Calculated properties

crystal & space group & system & theory & remark & result \\
\hline
lithium protactinium uranium oxide LiPaUO6 & P3112 & - & DD-r2SCANH with spin-orbit coupling & - & theoretical energy band gap 3.30 eV \\
WSiO4 & I41/a & - & r2SCAN+U & - & bulk modulus B0 298 GPa \\
TiTa4Se6S2 & P63/mmc & - & r2SCAN+rVV10 & the magnetic order is undecided & magnetization M 0.06 μB per atom \\
iron tin selenide FeSnSe3 & P-1 & - & HSE06+D3 & - & theoretical lowest direct bandgap 1.00 eV; calculated density 6.13 g/cc \\
calcium copper tin sulfide CaCuSnS2 & P21/m & - & r²SCAN & - & volume 21.6 Å3/atom \\
Hf2SiN4 & Pnma & - & r²SCAN & - & volume 11.9 Å3/atom \\
aluminum tantalum tungsten oxide AlTaWO7 & P21/c & - & r2SCAN+rVV10 & - & ΔHf -2.87 eV atom⁻¹ \\
Cs3Au3Bi2 & Cmcm & (010) surface & r²SCAN & - & surface energy γ 0.17 J/m2 \\
Ga2ZnSiS6 & Fdd2 & - & r2SCAN+rVV10 & - & volume 20.8 Å3/atom \\
ZnGeN2 & P-4m2 & - & r²SCAN & - & ΔHf -0.29 eV atom⁻¹ \\
FeGeF7 & P21/c & - & r2SCAN+U+rVV10 & - & calculated density 3.79 g/cc; energy relative to competing phases 15 meV atom⁻¹ \\
Na2GeS3 & Cmc21 & - & r²SCAN & - & ΔHf -0.98 eV atom⁻¹ \\
MoP2S2 & P3m1 & - & HSE & - & theoretical lowest direct bandgap 1.98 eV \\
MnIrAl intermetallic & I4/mmm & - & r²SCAN & - & energy relative to competing phases 19 meV atom⁻¹; electronic DOS g(EF) 0.34 per eV per atom \\
beryllium carbide BeC2 & P6/mmm & - & r²SCAN & - & ΔHf 0.38 eV atom⁻¹ \\
Mn2IrO6 & C2/m & - & r2SCAN+U & - & largest atomic magnetic moment 2.77 μ_B; saturation magnetic polarisation Js 0.63 T; spin polarization ratio at the Fermi energy (absolute value) 77 %; ferromagnetic stabilization energy relative to the lowest competing magnetic order 5 meV per magnetic atom \\